DFT results

According to r2SCAN, Pb4GdSb3O13 (space group R3m) has a mean Bader charge (Pb) of 1.39 e, a mean Bader charge (Gd) of 2.20 e, a mean Bader charge (Sb) of 3.09 e and a mean Bader charge (O) of -1.31 e.
At the r2SCAN level, Y₂Cu₂Ga₃ (space group No. 63) shows a mean Bader charge (Y) of 1.66 e, a mean Bader charge (Cu) of -0.48 e and a mean Bader charge (Ga) of -0.78 e.
At the r2SCAN level, Sc₃Zn₄Ge₄ (space group No. 12) shows a mean Bader charge (Sc) of 1.51 e, a mean Bader charge (Zn) of -0.09 e and a mean Bader charge (Ge) of -1.04 e.
At the r2SCAN+rVV10 level, Na₂CdGe₂Se₆ (space group No. 9) shows a mean Bader charge (Na) of 0.87 e, a mean Bader charge (Cd) of 0.79 e, a mean Bader charge (Ge) of 1.04 e and a mean Bader charge (Se) of -0.77 e.
At the r2SCAN level, PmO(OH) (space group No. 11) shows a mean Bader charge (Pm) of 2.20 e, a mean Bader charge (O) of -1.37 e and a mean Bader charge (H) of 0.55 e.
At the r2SCAN+rVV10 level, Ba₆Si₂I₃Cl (space group No. 12) shows a mean Bader charge (Ba) of 1.28 e, a mean Bader charge (Si) of -2.11 e, a mean Bader charge (I) of -0.85 e and a mean Bader charge (Cl) of -0.90 e.
At the r2SCAN level, LaCu₃Se₃ (space group No. 162) shows a mean Bader charge (La) of 1.72 e, a mean Bader charge (Cu) of 0.37 e and a mean Bader charge (Se) of -0.95 e.
According to r2SCAN, La₄AlSn₈ (space group No. 25) has a mean Bader charge (La) of 1.39 e, a mean Bader charge (Al) of 0.93 e and a mean Bader charge (Sn) of -0.81 e.
At the r2SCAN level, Mg₄Pd₂Ag₃ (space group No. 164) shows a mean Bader charge (Mg) of 1.56 e, a mean Bader charge (Pd) of -1.64 e and a mean Bader charge (Ag) of -0.99 e.
According to r2SCAN, Ca₃AgIn₃Si₂ (space group No. 189) has a mean Bader charge (Ca) of 1.36 e, a mean Bader charge (Ag) of -0.92 e, a mean Bader charge (In) of -0.13 e and a mean Bader charge (Si) of -1.39 e.
According to r2SCAN, SrTi₂Pt₂ (space group No. 139) has a mean Bader charge (Sr) of 1.35 e, a mean Bader charge (Ti) of 1.37 e and a mean Bader charge (Pt) of -2.05 e.
According to r2SCAN, Sc₄Cu₂Ga₅ (space group No. 10) has a mean Bader charge (Sc) of 1.48 e, a mean Bader charge (Cu) of -0.98 e and a mean Bader charge (Ga) of -0.79 e.
At the r2SCAN level, Rb₅Zr₂F₁₃ (space group No. 12) shows a mean Bader charge (Rb) of 0.92 e, a mean Bader charge (Zr) of 2.88 e and a mean Bader charge (F) of -0.80 e.
At the r2SCAN level, LuNiGe₂ (space group No. 63) shows a mean Bader charge (Lu) of 1.69 e, a mean Bader charge (Ni) of -0.64 e and a mean Bader charge (Ge) of -0.53 e.
According to r2SCAN, CaCu₂AlSi (space group No. 44) has a mean Bader charge (Ca) of 1.38 e, a mean Bader charge (Cu) of -0.74 e, a mean Bader charge (Al) of 1.47 e and a mean Bader charge (Si) of -1.37 e.
According to r2SCAN, YFe₂Co (space group No. 166) has a mean Bader charge (Y) of 1.51 e, a mean Bader charge (Fe) of -0.41 e and a mean Bader charge (Co) of -0.70 e.
According to r2SCAN, rocksalt ytterbium(II) oxide has a mean Bader charge (Yb) of 1.52 e and a mean Bader charge (O) of -1.52 e.
According to r2SCAN, Na₆H₅F (space group No. 12) has a mean Bader charge (Na) of 0.84 e, a mean Bader charge (H) of -0.82 e and a mean Bader charge (F) of -0.92 e.
According to r2SCAN, Ti₂Nb₅Mo (space group No. 139) has a mean Bader charge (Ti) of 0.80 e, a mean Bader charge (Nb) of -0.16 e and a mean Bader charge (Mo) of -0.81 e.
According to r2SCAN+rVV10, C14H13NO3S (space group P-1) has a mean Bader charge (C) of 0.07 e, a mean Bader charge (H) of 0.10 e, a mean Bader charge (O) of -1.32 e, a mean Bader charge (N) of -1.43 e and a mean Bader charge (S) of 3.15 e.
According to r2SCAN, Sc2Ni4Pd2B (space group P4/mmm) has a mean Bader charge (Sc) of 1.63 e, a mean Bader charge (Ni) of -0.36 e, a mean Bader charge (Pd) of -0.70 e and a mean Bader charge (B) of -0.38 e.
At the r2SCAN level, Ca6Al2NF (space group Fm-3m) shows a mean Bader charge (Ca) of 1.31 e, a mean Bader charge (Al) of -2.43 e, a mean Bader charge (N) of -2.04 e and a mean Bader charge (F) of -0.94 e.
According to r2SCAN, AgGa₈Al₆ (space group No. 147) has a mean Bader charge (Ag) of -1.37 e, a mean Bader charge (Ga) of -0.64 e and a mean Bader charge (Al) of 1.08 e.
At the r2SCAN+rVV10 level, KRaP (space group No. 62) shows a mean Bader charge (K) of 0.72 e, a mean Bader charge (Ra) of 1.27 e and a mean Bader charge (P) of -2.00 e.